First-principles data

RuTi (space group Pm-3m, No. 221), beryllium incorporated on the titanium sublattice (BeTi) by r2SCAN → Bader charge of Be 1.30 e, magnetic moment of Be 0 μB, relaxation volume -6.2 Å³, shortest Be-Ru distance 2.65 Å, shortest Be-Ti distance 2.98 Å